crystal; symmetry; theory; shear modulus (Hill average) [GPa]; Young's modulus (Hill average) [GPa]; elastic constant C11 [GPa]; elastic constant C12 [GPa]; elastic constant C13 [GPa]; elastic constant C33 [GPa]
TiTaNbRu3; P4mm; MACE-MPA-0 (machine-learned potential); 64.14; 174.1; 329.6; 116.4; 151.1; 328.9